Simulation summary

formula & system & method & remark & result \\
\hline
reaction CCCC* → 2 C2* on Al-terminated θ-CuAl2(001) & - & r²SCAN+rVV10//rev-vdW-DF2 & the same calculation in rev-vdW-DF2 missed its lab check; the surface itself rearranges & activation barrier from the adsorbed reactant 1.16 eV \\
C2H2(ads) → 2 CH(ads) on Mo3Si(110) with Si termination & - & RPBE//rev-vdW-DF2 & - & activation barrier from the adsorbed reactant 1.04 eV; energy of the transition state relative to the gas-phase reactant -0.61 eV \\
SiCl2I* → SiClI* + Cl* on the Si-terminated tetragonal WSi2(112) surface & - & RPBE//rev-vdW-DF2 & the saddle has no imaginary mode on a rigid slab & activation barrier from the adsorbed reactant 0.40 eV \\
CCHCC(ads) → CHC(ads) + C2(ads) on Mo(110) & - & rev-vdW-DF2 & this method missed its lab check & activation barrier from the adsorbed reactant 0.30 eV \\
the reaction Ti(N(CH3)2)Cl* → Ti(N(CH3)2)* + Cl* on Si-terminated C54-TiSi2(111) & - & r²SCAN+rVV10//rev-vdW-DF2 & the same calculation in rev-vdW-DF2 missed its lab check & activation barrier from the adsorbed reactant 0.89 eV \\
the reaction Ni(CO)4* → Ni(CO)3* + CO* on Al/Ni-terminated NiAl(110) precovered with 4.3 CO per nm² & 0.94 nm² cell & optB88-vdW//rev-vdW-DF2 & the same calculation in rev-vdW-DF2 missed its lab check on clean surfaces' barriers; an adsorbed state may be short-lived; it may split as it lands & activation barrier from the adsorbed reactant 0.13 eV \\
bond-breaking step that turns adsorbed CH3CH2CH2CH2 into adsorbed CH3CH2CH2CH plus hydrogen adatom on Al/Ir-terminated IrAl(110) & - & r²SCAN+rVV10//rev-vdW-DF2 & the same calculation in rev-vdW-DF2 missed its lab check & activation barrier from the adsorbed reactant 0.56 eV \\
surface reaction CHCHCHCHC_ads → CCHCHCHC_ads + H_ads on single-crystal Ru(10-11) & - & RPBE//rev-vdW-DF2 & - & activation barrier from the adsorbed reactant 0.35 eV \\
the reaction SiCl2* → SiCl* + Cl* on Ni/Si-terminated NiSi(111) precovered with 13.0 Si per nm² & 1.16 nm² cell & RPBE//rev-vdW-DF2 & - & activation barrier from the adsorbed reactant 0.61 eV; reverse activation barrier from the separately adsorbed products 0.76 eV; energy of the transition state relative to the gas-phase reactant -0.81 eV; energy of the transition state less that on the clean surface, both relative to the gas 0.44 eV \\
Al(N(CH3)2)I* → Al(N(CH3)2)* + I* on Al-terminated Al3Ta(110) & - & r²SCAN+rVV10//rev-vdW-DF2 & the same calculation in rev-vdW-DF2 missed its lab check & activation barrier from the adsorbed reactant 0.84 eV \\
bond-breaking step that turns adsorbed N2H4 into adsorbed NH2NH plus hydrogen adatom on N/Ti-terminated TiN(100) & - & RPBE//rev-vdW-DF2 & - & activation barrier from the adsorbed reactant 0.76 eV; energy of the transition state relative to the gas-phase reactant 0.48 eV \\
reaction iPr-dad* → 2 CH3CH(CH3)NCH* on Al/Co-terminated CoAl(110) & iPr-dad: 1,4-diisopropyl-1,4-diazabutadiene & r²SCAN+rVV10//rev-vdW-DF2 & the same calculation in rev-vdW-DF2 missed its lab check; the slab's lower magnetic state isn't used & activation barrier from the adsorbed reactant 0.28 eV; energy of the transition state relative to the gas-phase reactant -3.30 eV \\